First-principles data

[RPBE] HfSi (Cmcm), (111) surface: ΔE_ads of undissociated NH3 at the RPBE level = -0.73 eV
[RPBE] scandium gallium sulfide (Sc5GaS4) (No. 87), (001)-oriented surface: ΔE_ads of undissociated NH3 at the RPBE level = -0.60 eV
[RPBE] lithium silicide (Li5Si2) (No. 166), (0001)-oriented surface: ΔE_ads of undissociated NH3 at the RPBE level = -0.55 eV
[RPBE] La18OTe35 (No. 6), (001)-oriented surface: ΔE_ads of undissociated NH3 at the RPBE level = -0.76 eV